Relaxed structures from a DFT study of these cases:
- a Ge dangling bond (backed by two Si and one Ge) with N in place of the Ge near the interface of SiO2 on relaxed Si0.5Ge0.5(001)
- a Ge dangling bond (backed by two Si and one Ge) near the interface of SiO2 on relaxed Si0.5Ge0.5(001)

They can include metastable forms and reference structures, such as a clean host or a free molecule. Learned potentials proposed many of the starting structures, and made any amorphous part.

A periodic cell (Ge46H3NO72Si89, charge +1, net moment 1 μB), relaxed in r2SCAN:
211
Lattice="11.1006 0 0 0 11.1006 0 0.0499 0.6202 30.3851" pbc="T T T"
O 10.625 5.408 0.187
O 10.987 0.392 0.331
O 5.396 9.218 0.418
O 3.567 11.002 0.432
Ge 6.677 1.18 0.516
Ge 1.753 7.352 0.524
Si 4.733 4.803 0.717
Si 0.985 1.511 0.807
Si 6.638 6.333 0.751
Si 9.956 10.31 0.809
Si 9.56 4.435 0.925
Si 5.879 8.338 1.718
Si 2.751 0.368 1.809
Ge 5.679 2.957 1.924
Si 2.9 5.763 1.911
Ge 0.152 8.607 1.935
Si 8.263 0.191 2.059
Ge 10.991 3.033 2.156
Si 8.247 5.692 2.313
Ge 4.167 1.624 3.292
Si 1.485 4.406 3.32
Ge 4.277 7.217 3.253
Si 7.013 9.772 3.311
Si 1.581 9.945 3.307
Ge 9.777 7.213 3.356
Ge 9.621 1.581 3.498
Si 6.991 4.208 3.55
Ge 5.573 0.117 4.653
Ge 0.083 0.156 4.718
Si 2.831 3.028 4.714
Ge 5.567 5.718 4.747
Ge 0.076 5.755 4.73
Si 2.909 8.582 4.714
Si 8.415 8.561 4.773
Si 8.368 2.963 4.946
Ge 1.478 1.609 6.109
Si 4.158 4.377 6.141
Ge 7.046 7.118 6.122
Ge 1.504 7.176 6.095
Si 4.221 9.924 6.147
Si 9.773 9.919 6.144
Ge 6.967 1.502 6.165
Si 9.782 4.393 6.179
Si 2.838 0.19 7.507
Si 8.398 0.154 7.53
Ge 0.099 3.024 7.542
Ge 5.589 3.001 7.511
Si 8.397 5.737 7.545
Si 2.817 5.752 7.508
Ge 0.084 8.566 7.524
Ge 5.661 8.567 7.526
Ge 4.169 1.617 8.915
Ge 9.759 1.585 8.895
Si 1.477 4.423 8.926
Si 7.029 4.356 8.902
Ge 4.207 7.145 8.882
Ge 9.748 7.167 8.929
Si 1.496 9.924 8.914
Si 7.071 9.924 8.946
Si 8.408 2.999 10.27
Si 2.85 3.085 10.29
Ge 0.04 5.746 10.329
Ge 5.615 5.735 10.282
Si 2.851 8.539 10.287
Ge 0.093 11.291 10.305
Ge 5.619 11.302 10.276
Si 8.433 8.585 10.358
Si 4.213 9.915 11.633
Ge 7.048 1.612 11.666
Ge 1.487 1.688 11.652
Si 4.213 4.405 11.713
Si 9.728 4.357 11.684
Ge 1.506 7.128 11.728
Ge 7.009 7.165 11.684
Si 9.837 9.935 11.751
Si 2.922 0.279 12.933
Si 8.356 5.724 13.033
Si 8.401 11.291 13.047
Ge 0.059 3.053 13.107
Ge 5.672 3.075 13.062
Ge 5.585 8.59 13.084
Si 2.815 5.692 13.153
Ge 0.15 8.522 13.199
Ge 4.341 1.561 14.4
Ge 9.603 1.73 14.431
Si 7.089 9.883 14.42
Si 1.445 10.308 14.391
Si 6.93 4.54 14.499
Ge 9.757 7.002 14.462
Ge 4.087 7.251 14.52
Si 1.495 4.293 14.596
Si 2.845 2.73 15.848
Si 8.292 3.161 15.808
Si 8.364 8.433 15.775
Ge 5.82 11.291 15.812
Ge 10.903 11.351 15.816
N 2.505 10.257 15.922
Ge 0.076 5.704 15.998
Ge 5.465 5.848 15.977
Si 2.617 8.565 15.985
Si 1.913 0.61 16.784
Si 10.123 9.398 16.984
Si 7.198 1.618 17.149
Si 4.199 4.171 17.181
Si 0.758 7.709 17.194
Si 6.92 7.303 17.267
Ge 9.815 4.164 17.36
H 10.762 3.038 17.789
O 8.423 0.969 18.059
O 7.661 6.243 18.241
O 3.21 4.979 18.256
O 6.286 8.452 18.254
O 2.126 0.383 18.4
Si 5.523 2.615 18.389
O 9.739 9.839 18.527
O 4.447 1.437 18.758
O 1.032 7.558 18.815
Si 8.777 5.448 19.091
Si 8.839 11.007 19.21
O 2.21 2.793 19.345
Si 2.97 1.365 19.397
Si 2.333 4.386 19.492
O 0.853 5.022 19.459
O 9.85 6.522 19.674
Si 6.434 9.104 19.736
O 6.07 3.158 19.807
O 7.45 10.365 19.755
Si 0.353 6.515 19.859
O 4.95 9.559 20.231
O 9.739 0.645 20.348
O 8.051 4.757 20.362
O 6.993 8.007 20.808
O 3.105 0.921 20.927
Si 6.6 4.24 20.864
O 3.003 4.773 20.901
O 5.516 5.437 20.922
O 3.705 7.346 20.962
O 0.778 6.852 21.364
Si 4.058 5.849 21.477
Si 4.157 8.826 21.459
Si 10.339 11.36 21.817
O 2.874 9.667 21.952
O 9.966 9.803 21.992
O 0.844 11.474 22.011
Si 2.438 11.224 22.163
O 6.76 3.481 22.264
Si 6.741 7.987 22.42
O 5.258 8.626 22.655
O 9.602 1.149 22.937
Si 0.407 6.668 22.924
O 6.859 6.493 23.009
O 3.981 5.807 23.084
O 7.849 8.862 23.18
O 10.958 5.191 23.282
O 10.243 7.588 23.267
Si 9.451 8.97 23.267
O 3.012 0.605 23.596
Si 6.392 3.077 23.781
O 1.728 6.989 23.8
O 5.039 2.216 23.861
Si 9.131 1.841 24.322
O 7.55 2.109 24.326
Si 3.091 6.303 24.349
O 9.905 3.223 24.489
Si 7.067 5.884 24.502
O 6.276 4.468 24.618
Si 10.058 4.806 24.576
Si 3.949 1.36 24.691
O 8.637 5.572 24.665
O 9.775 9.663 24.651
O 2.786 5.008 25.244
O 3.906 7.385 25.223
O 3.051 2.415 25.517
O 9.46 0.939 25.612
O 6.499 6.98 25.564
O 4.638 11.465 25.785
O 10.868 5.183 25.915
Si 10.082 10.588 25.896
O 0.59 10.67 26.061
Si 3.155 3.833 26.273
Si 5.131 7.543 26.275
O 5.175 9.091 26.759
O 4.59 4.056 26.988
Si 4.453 10.51 27.1
O 9.436 9.945 27.233
O 2.86 10.332 27.334
O 2.114 3.845 27.48
Si 10.618 5.106 27.501
Si 1.375 10.918 27.455
O 4.895 6.616 27.581
O 1.275 1.385 27.778
O 9.118 5.627 27.841
O 10.777 3.581 28.073
Si 5.148 5.097 28.091
O 6.716 4.727 28.241
O 0.603 6.108 28.183
Si 1.134 2.891 28.307
O 5.017 11.13 28.513
Si 10.129 9.61 28.65
O 0.583 10.104 28.611
Si 7.974 5.432 28.96
O 10.177 8.048 28.997
O 4.435 4.978 29.544
Si 0.237 7.013 29.478
O 7.428 6.824 29.635
H 7.47 2.329 29.684
O 9.314 10.37 29.818
O 1.56 2.915 29.861
O 8.591 4.484 30.143
Si 5.074 11.28 30.151
H 2.825 8.971 30.375

A periodic cell (Ge46H3NO72Si89, charge +2), relaxed in r2SCAN:
211
Lattice="11.1006 0 0 0 11.1006 0 0.0499 0.6202 30.3851" pbc="T T T"
H 2.78 8.355 0.002
O 10.637 5.403 0.201
O 10.984 0.392 0.34
O 5.395 9.216 0.423
O 3.568 10.999 0.437
Ge 6.676 1.176 0.514
Ge 1.756 7.353 0.523
Si 4.73 4.8 0.714
Si 6.636 6.33 0.749
Si 0.982 1.512 0.807
Si 9.951 10.308 0.806
Si 9.56 4.433 0.923
Si 5.877 8.335 1.72
Si 2.751 0.367 1.809
Ge 5.681 2.954 1.921
Si 2.897 5.76 1.911
Ge 0.151 8.606 1.932
Si 8.26 0.189 2.06
Ge 10.987 3.03 2.162
Si 8.246 5.691 2.313
Ge 4.165 1.624 3.29
Si 1.482 4.405 3.319
Ge 4.272 7.213 3.253
Si 7.011 9.769 3.312
Si 1.578 9.945 3.305
Ge 9.777 7.213 3.351
Ge 9.617 1.578 3.498
Si 6.99 4.207 3.546
Ge 5.57 0.115 4.654
Ge 0.082 0.154 4.716
Si 2.831 3.027 4.712
Ge 5.565 5.716 4.744
Ge 0.073 5.754 4.728
Si 2.906 8.577 4.713
Si 8.416 8.559 4.771
Si 8.366 2.962 4.945
Ge 1.476 1.608 6.104
Si 4.157 4.377 6.138
Ge 7.045 7.116 6.117
Ge 1.501 7.175 6.093
Si 4.213 9.922 6.147
Si 9.771 9.918 6.14
Ge 6.963 1.501 6.161
Si 9.778 4.393 6.177
Si 2.831 0.189 7.506
Ge 0.099 3.023 7.536
Ge 5.587 3.001 7.507
Si 2.814 5.749 7.505
Si 8.396 5.737 7.545
Ge 0.08 8.564 7.522
Ge 5.662 8.563 7.522
Si 8.395 11.253 7.525
Ge 4.165 1.618 8.907
Ge 9.752 1.588 8.884
Si 1.472 4.423 8.922
Si 7.024 4.357 8.898
Ge 4.201 7.146 8.874
Ge 9.743 7.17 8.928
Si 1.485 9.924 8.914
Si 7.069 9.925 8.94
Si 8.411 3.005 10.262
Si 2.846 3.082 10.282
Ge 0.038 5.747 10.325
Ge 5.612 5.737 10.278
Si 2.844 8.536 10.28
Ge 0.077 11.294 10.302
Ge 5.615 11.3 10.265
Si 8.426 8.585 10.359
Ge 7.046 1.611 11.649
Ge 1.478 1.688 11.642
Si 4.212 9.912 11.618
Si 4.198 4.412 11.704
Si 9.728 4.358 11.682
Ge 1.504 7.128 11.725
Ge 7.005 7.162 11.685
Si 9.828 9.931 11.754
Si 2.907 11.362 12.91
Ge 5.698 3.102 13.034
Si 8.362 5.729 13.032
Si 8.403 11.313 13.046
Ge 0.064 3.056 13.103
Ge 5.556 8.572 13.077
Si 2.81 5.692 13.153
Ge 0.157 8.527 13.198
Ge 4.288 1.608 14.347
Ge 9.626 1.726 14.438
Si 7.095 9.836 14.404
Si 1.466 10.294 14.408
Si 6.931 4.554 14.499
Ge 9.764 7.007 14.462
Ge 4.075 7.241 14.534
Si 1.491 4.298 14.597
Ge 5.989 0.411 15.603
Si 8.313 3.181 15.79
Si 8.378 8.429 15.796
Ge 10.918 11.339 15.821
Si 2.835 2.736 15.863
N 2.556 10.266 15.925
Ge 0.077 5.71 16.003
Ge 5.471 5.852 15.981
Si 2.618 8.563 15.998
Si 1.924 0.6 16.792
Si 10.134 9.4 17.003
Si 7.235 1.656 17.194
Si 4.207 4.175 17.181
Si 0.765 7.714 17.209
Si 6.92 7.307 17.279
Ge 9.822 4.168 17.379
H 10.756 3.023 17.785
O 8.45 0.965 18.056
O 7.665 6.25 18.248
O 6.287 8.471 18.246
O 3.226 4.98 18.256
O 2.127 0.375 18.406
Si 5.509 2.609 18.406
O 9.745 9.837 18.542
O 4.45 1.409 18.735
O 1.029 7.553 18.826
Si 8.771 5.449 19.108
Si 8.849 11.005 19.23
O 2.235 2.791 19.326
Si 2.978 1.354 19.402
O 0.859 5.012 19.436
Si 2.342 4.383 19.49
O 9.854 6.509 19.686
Si 6.432 9.111 19.741
O 7.444 10.378 19.745
O 6.045 3.152 19.819
Si 0.359 6.499 19.868
O 4.946 9.564 20.226
O 9.739 0.654 20.358
O 8.037 4.741 20.358
O 6.996 8.013 20.803
O 3.12 0.924 20.931
Si 6.586 4.237 20.879
O 3.003 4.773 20.898
O 5.51 5.439 20.924
O 3.705 7.349 20.954
O 0.795 6.816 21.37
Si 4.051 5.855 21.482
Si 4.154 8.828 21.458
Si 10.346 11.368 21.83
O 2.872 9.67 21.946
O 9.976 9.81 21.994
O 0.852 11.488 22.001
Si 2.442 11.227 22.168
O 6.749 3.473 22.269
Si 6.744 7.991 22.421
O 5.26 8.629 22.648
O 9.61 1.157 22.947
Si 0.401 6.65 22.93
O 6.864 6.497 23.007
O 3.97 5.816 23.085
O 10.228 7.572 23.23
O 7.853 8.874 23.17
O 10.951 5.175 23.29
Si 9.457 8.965 23.26
O 3.014 0.602 23.6
Si 6.386 3.076 23.792
O 1.713 6.983 23.811
O 5.031 2.22 23.872
Si 9.126 1.835 24.336
O 7.546 2.108 24.328
Si 3.082 6.303 24.357
O 9.9 3.214 24.525
Si 7.066 5.887 24.504
O 6.272 4.473 24.618
Si 10.054 4.798 24.59
Si 3.945 1.358 24.701
O 8.635 5.57 24.669
O 9.8 9.635 24.65
O 2.788 5.004 25.246
O 3.899 7.388 25.225
O 3.04 2.408 25.524
O 9.439 0.911 25.613
O 6.494 6.985 25.56
O 4.635 11.462 25.79
O 10.869 5.19 25.921
Si 10.081 10.569 25.897
O 0.587 10.673 26.068
Si 3.151 3.828 26.277
Si 5.126 7.542 26.276
O 5.17 9.087 26.767
O 4.588 4.045 26.991
Si 4.448 10.507 27.104
O 9.435 9.919 27.231
O 2.856 10.333 27.344
O 2.11 3.846 27.485
Si 10.618 5.109 27.505
Si 1.37 10.918 27.463
O 4.892 6.609 27.578
O 1.269 1.384 27.792
O 9.118 5.632 27.845
O 10.774 3.585 28.08
Si 5.146 5.091 28.088
O 6.715 4.723 28.244
O 0.602 6.111 28.19
Si 1.129 2.892 28.31
O 5.016 11.127 28.517
O 0.578 10.098 28.617
Si 10.124 9.603 28.652
Si 7.971 5.432 28.958
O 10.17 8.045 29.023
O 4.434 4.975 29.545
Si 0.236 7.011 29.486
O 7.423 6.823 29.637
H 7.475 2.331 29.688
O 9.308 10.373 29.816
O 1.555 2.92 29.867
O 8.59 4.487 30.145
Si 5.073 11.276 30.151

A periodic cell (Ge46H3NO72Si89), relaxed in r2SCAN:
211
Lattice="11.1006 0 0 0 11.1006 0 0.0499 0.6202 30.3851" pbc="T T T"
O 10.493 5.497 0.149
O 10.951 0.369 0.332
O 5.373 9.195 0.416
O 3.537 10.975 0.439
Ge 6.647 1.163 0.527
Ge 1.699 7.33 0.501
Si 4.701 4.79 0.715
Si 6.616 6.312 0.749
Si 0.959 1.484 0.796
Si 9.926 10.283 0.817
Si 9.527 4.443 0.916
Si 5.855 8.316 1.72
Si 2.716 0.341 1.816
Ge 5.639 2.939 1.925
Si 2.863 5.751 1.901
Ge 0.114 8.579 1.936
Si 8.235 0.171 2.063
Ge 10.978 3.035 2.125
Si 8.206 5.663 2.325
Ge 4.243 7.2 3.249
Ge 4.132 1.601 3.295
Si 1.46 4.39 3.322
Si 6.98 9.752 3.317
Si 1.543 9.916 3.305
Ge 9.741 7.188 3.361
Ge 9.604 1.576 3.48
Si 6.95 4.181 3.557
Ge 0.053 0.136 4.714
Ge 5.534 0.096 4.659
Si 2.8 3.004 4.72
Ge 0.043 5.732 4.734
Si 2.868 8.558 4.714
Ge 5.528 5.694 4.751
Si 8.381 8.537 4.779
Si 8.337 2.937 4.941
Ge 1.451 1.577 6.114
Ge 1.475 7.147 6.104
Ge 7.01 7.092 6.127
Si 4.166 9.906 6.147
Si 9.742 9.897 6.146
Ge 6.939 1.474 6.166
Si 4.129 4.349 6.152
Si 9.748 4.365 6.18
Si 2.802 0.169 7.539
Ge 0.062 2.987 7.534
Ge 5.564 2.971 7.522
Si 2.784 5.715 7.52
Ge 0.056 8.541 7.531
Ge 5.6 8.544 7.506
Si 8.36 11.225 7.534
Si 8.364 5.708 7.551
Ge 4.157 1.591 8.949
Ge 9.724 1.56 8.896
Si 7.002 4.323 8.918
Si 1.45 4.359 8.923
Ge 4.17 7.124 8.884
Ge 9.725 7.129 8.932
Si 1.445 9.903 8.945
Si 7.004 9.887 8.921
Si 2.816 3.042 10.326
Si 8.394 2.972 10.293
Ge 0.027 5.684 10.316
Ge 5.576 5.707 10.281
Si 2.822 8.516 10.299
Si 8.344 8.54 10.308
Ge 5.614 11.272 10.313
Ge 11.113 11.263 10.335
Ge 1.452 1.623 11.684
Ge 7.057 1.592 11.719
Si 9.728 4.317 11.714
Si 4.165 4.418 11.733
Ge 1.464 7.077 11.7
Ge 6.999 7.103 11.684
Si 4.194 9.887 11.657
Si 9.666 9.895 11.715
Ge 5.66 3.093 13.039
Ge 11.08 8.472 13.005
Si 2.836 11.277 12.982
Ge 0.07 3.023 13.147
Si 8.353 5.68 13.064
Ge 5.575 8.512 13.069
Si 2.805 5.734 13.21
Si 8.36 11.267 13.179
Si 1.395 9.899 14.239
Ge 4.271 1.606 14.306
Ge 9.784 1.594 14.549
Si 6.97 4.455 14.532
Ge 9.748 7.011 14.452
Si 6.963 9.823 14.504
Si 1.493 4.307 14.638
Ge 4.116 7.263 14.593
Si 8.32 3.013 15.839
Si 8.425 8.474 15.816
Si 2.822 8.947 15.834
Ge 0.201 11.215 15.834
Ge 5.415 11.169 15.812
Si 2.93 2.796 15.883
Ge 0.132 5.797 16.02
Ge 5.552 5.865 15.973
N 3.593 10.472 16.388
Si 2.375 0.594 16.853
Si 10.246 9.424 16.998
Si 7.059 1.475 17.13
Si 4.28 4.242 17.216
Si 1.002 7.883 17.151
Si 6.984 7.314 17.287
Ge 9.811 4.195 17.391
H 10.793 3.109 17.85
O 8.313 0.841 18.021
O 3.257 4.995 18.306
O 7.643 6.25 18.319
O 6.321 8.476 18.256
Si 5.604 2.703 18.423
O 2.226 0.496 18.503
O 9.789 9.827 18.539
O 1.171 7.678 18.796
O 4.49 1.679 19.035
Si 8.833 5.533 19.142
Si 8.85 10.969 19.198
Si 2.974 1.499 19.529
O 2.132 2.879 19.454
Si 2.331 4.465 19.53
O 0.884 5.164 19.478
O 9.907 6.681 19.573
O 6.467 3.261 19.674
Si 0.405 6.679 19.812
Si 6.46 9.084 19.753
O 7.51 10.309 19.838
O 9.758 0.666 20.301
O 4.984 9.567 20.253
O 8.181 4.956 20.526
O 6.975 7.956 20.82
Si 6.736 4.295 20.871
O 5.527 5.372 20.887
O 2.987 4.832 20.957
O 3.771 7.35 21.031
O 3.087 1.025 21.054
O 0.74 7.046 21.342
Si 4.114 5.837 21.507
Si 4.198 8.847 21.488
Si 10.335 11.378 21.777
O 2.915 9.691 21.968
O 9.869 9.848 21.974
O 0.836 11.406 22.037
O 6.784 3.469 22.25
Si 2.436 11.229 22.214
Si 6.742 7.948 22.427
O 5.3 8.668 22.691
O 9.647 1.22 22.883
Si 0.482 6.819 22.913
O 6.776 6.447 23.012
O 4.082 5.759 23.121
O 7.894 8.722 23.213
O 10.976 5.362 23.258
Si 9.456 9.049 23.305
O 10.463 7.824 23.46
O 3 0.589 23.663
O 1.86 7.033 23.718
Si 6.435 3.049 23.769
O 5.044 2.243 23.871
Si 9.156 1.92 24.249
O 7.549 2.006 24.287
O 9.746 3.395 24.27
Si 3.153 6.297 24.338
Si 10.049 4.934 24.515
Si 7.086 5.9 24.51
O 8.685 5.788 24.648
O 9.582 9.911 24.629
Si 3.962 1.379 24.708
O 6.427 4.421 24.652
O 2.751 5.026 25.233
O 3.933 7.372 25.25
O 3.056 2.438 25.519
O 9.652 1.167 25.591
O 6.502 6.965 25.591
O 4.663 11.5 25.811
O 10.853 5.127 25.896
Si 10.086 10.743 25.875
O 0.598 10.634 26.015
Si 3.138 3.859 26.266
Si 5.15 7.55 26.301
O 5.2 9.106 26.757
O 4.576 4.113 26.96
Si 4.463 10.517 27.1
O 9.423 10.138 27.224
O 2.867 10.31 27.296
Si 1.386 10.907 27.408
O 2.108 3.852 27.483
Si 10.591 5.061 27.481
O 4.912 6.65 27.626
O 1.295 1.381 27.698
O 9.09 5.576 27.822
O 10.767 3.538 28.053
Si 5.131 5.113 28.1
O 0.566 6.062 28.18
Si 1.132 2.866 28.28
O 6.689 4.707 28.255
O 4.995 11.126 28.526
Si 10.123 9.664 28.602
O 0.583 10.139 28.587
O 10.176 8.076 28.826
Si 7.958 5.403 28.961
Si 0.177 7.031 29.423
O 4.398 4.967 29.539
O 7.426 6.8 29.638
H 7.431 2.302 29.684
O 1.549 2.854 29.834
O 9.305 10.334 29.819
O 8.574 4.451 30.139
Si 5.049 11.264 30.167
H 2.775 8.952 30.362

A periodic cell (Ge46H3NO72Si89), relaxed in r2SCAN:
211
Lattice="11.1006 0 0 0 11.1006 0 0.0499 0.6202 30.3851" pbc="T T T"
O 10.617 5.41 0.171
O 10.993 0.397 0.324
O 5.397 9.218 0.413
O 3.567 11.005 0.424
Ge 6.676 1.182 0.516
Ge 1.75 7.351 0.522
Si 4.734 4.804 0.719
Si 0.989 1.516 0.809
Si 6.639 6.337 0.752
Si 9.961 10.315 0.807
Si 9.56 4.438 0.923
Si 5.88 8.342 1.719
Si 2.755 0.37 1.808
Ge 5.68 2.959 1.928
Si 2.902 5.765 1.912
Ge 0.153 8.61 1.936
Si 8.267 0.195 2.057
Ge 10.993 3.038 2.157
Si 8.249 5.695 2.312
Ge 4.17 1.624 3.296
Si 1.487 4.41 3.324
Ge 4.279 7.222 3.254
Si 7.016 9.776 3.311
Si 1.584 9.949 3.307
Ge 9.779 7.216 3.36
Ge 9.623 1.585 3.5
Si 6.995 4.212 3.552
Ge 5.579 0.121 4.659
Ge 0.087 0.162 4.722
Si 2.832 3.031 4.718
Ge 0.08 5.761 4.737
Si 2.912 8.588 4.717
Ge 5.571 5.723 4.751
Si 8.417 8.566 4.777
Si 8.371 2.968 4.949
Ge 1.48 1.614 6.115
Si 4.162 4.383 6.145
Ge 7.048 7.124 6.129
Ge 1.509 7.184 6.102
Si 9.776 9.925 6.149
Ge 6.972 1.508 6.174
Si 9.785 4.396 6.185
Si 4.224 9.928 6.152
Si 2.843 0.197 7.513
Si 8.403 0.16 7.539
Ge 5.592 3.009 7.52
Si 2.822 5.76 7.515
Ge 0.09 8.574 7.532
Ge 5.66 8.57 7.536
Ge 0.1 3.029 7.551
Si 8.401 5.744 7.55
Ge 4.172 1.624 8.925
Ge 9.766 1.587 8.91
Si 1.481 4.431 8.932
Si 7.033 4.363 8.911
Ge 4.212 7.145 8.9
Ge 9.752 7.175 8.933
Si 1.505 9.933 8.923
Si 7.07 9.93 8.953
Ge 5.622 0.21 10.288
Si 8.408 3.003 10.279
Si 2.852 3.095 10.301
Ge 5.62 5.733 10.305
Ge 0.047 5.757 10.335
Si 2.861 8.551 10.299
Ge 0.103 11.294 10.322
Si 8.434 8.591 10.359
Ge 7.048 1.623 11.681
Ge 1.5 1.696 11.67
Si 4.219 4.397 11.74
Si 9.73 4.367 11.687
Ge 1.509 7.142 11.735
Ge 7.012 7.18 11.696
Si 4.218 9.928 11.654
Si 9.83 9.94 11.758
Si 2.946 0.307 12.967
Si 8.356 5.729 13.039
Ge 5.645 3.038 13.105
Ge 0.061 3.065 13.11
Ge 5.631 8.636 13.102
Si 8.389 11.285 13.056
Si 2.822 5.711 13.162
Ge 0.142 8.536 13.201
Ge 9.58 1.755 14.416
Si 1.406 10.334 14.364
Ge 4.429 1.465 14.498
Si 6.929 4.532 14.497
Ge 9.756 7.008 14.468
Ge 4.112 7.286 14.51
Si 7.061 9.976 14.489
Si 1.507 4.299 14.597
Si 2.871 2.725 15.821
Si 8.25 3.132 15.826
Si 8.359 8.456 15.756
Ge 10.88 11.382 15.806
N 2.405 10.257 15.903
Ge 0.078 5.704 16.003
Ge 5.465 5.856 15.965
Si 2.684 8.595 16.015
Ge 5.602 10.978 16.092
Si 1.9 0.636 16.766
Si 10.129 9.404 16.963
Si 7.14 1.509 17.064
Si 4.202 4.17 17.166
Si 0.785 7.72 17.18
Ge 9.801 4.146 17.348
Si 6.933 7.299 17.255
H 10.765 3.037 17.786
O 8.394 0.972 18.05
O 7.665 6.218 18.221
Si 5.557 2.619 18.337
O 3.212 4.968 18.258
O 6.305 8.416 18.282
O 2.147 0.399 18.381
O 9.748 9.847 18.51
O 4.454 1.505 18.823
O 1.052 7.579 18.81
Si 8.792 5.451 19.081
Si 8.835 11.012 19.182
Si 2.964 1.385 19.394
O 2.168 2.796 19.365
Si 2.324 4.386 19.485
O 0.853 5.041 19.459
O 9.857 6.552 19.639
O 6.186 3.191 19.719
Si 6.451 9.096 19.741
Si 0.356 6.537 19.839
O 7.467 10.353 19.766
O 4.966 9.555 20.244
O 9.742 0.64 20.332
O 8.086 4.815 20.4
Si 6.632 4.247 20.831
O 7.005 8.009 20.831
O 3.075 0.915 20.924
O 2.997 4.773 20.9
O 5.517 5.418 20.906
O 3.717 7.34 20.967
O 0.766 6.87 21.354
Si 4.066 5.836 21.465
Si 4.166 8.821 21.461
Si 10.326 11.344 21.797
O 2.88 9.656 21.957
O 9.928 9.793 21.981
O 0.828 11.434 22.023
O 6.747 3.464 22.229
Si 2.427 11.209 22.157
Si 6.739 7.983 22.433
O 5.257 8.623 22.671
O 9.599 1.14 22.922
Si 0.407 6.671 22.911
O 6.846 6.483 23.01
O 3.992 5.794 23.077
O 7.844 8.84 23.222
O 10.955 5.195 23.273
O 10.254 7.594 23.285
Si 9.446 8.967 23.271
O 2.999 0.598 23.594
Si 6.387 3.064 23.746
O 5.032 2.206 23.843
O 1.733 6.976 23.786
Si 9.125 1.838 24.298
O 7.541 2.094 24.298
Si 3.096 6.291 24.333
O 9.89 3.225 24.463
Si 7.061 5.87 24.496
O 6.281 4.448 24.6
Si 10.053 4.806 24.564
O 9.789 9.679 24.642
Si 3.946 1.351 24.678
O 8.634 5.574 24.665
O 2.789 4.998 25.233
O 3.902 7.373 25.219
O 3.059 2.407 25.517
O 9.457 0.952 25.601
O 6.49 6.957 25.569
O 4.641 11.458 25.774
O 10.863 5.169 25.908
Si 10.086 10.604 25.887
O 0.593 10.692 26.057
Si 3.161 3.829 26.267
Si 5.125 7.533 26.271
O 5.174 9.084 26.75
O 4.594 4.058 26.984
Si 4.456 10.506 27.091
O 9.442 9.96 27.226
O 2.862 10.33 27.324
O 2.12 3.846 27.476
Si 10.617 5.103 27.494
Si 1.381 10.925 27.452
O 4.885 6.617 27.584
O 1.29 1.389 27.785
O 9.118 5.623 27.838
O 10.784 3.581 28.071
Si 5.146 5.097 28.092
O 6.716 4.732 28.238
O 0.601 6.11 28.171
Si 1.142 2.896 28.309
O 5.018 11.125 28.506
Si 10.134 9.617 28.643
O 0.588 10.107 28.604
Si 7.974 5.434 28.96
O 10.18 8.052 28.979
O 4.435 4.973 29.544
Si 0.237 7.016 29.469
O 7.431 6.827 29.633
H 7.465 2.328 29.678
O 9.322 10.375 29.812
O 1.565 2.924 29.863
O 8.59 4.484 30.142
Si 5.075 11.28 30.148
H 2.821 8.967 30.365
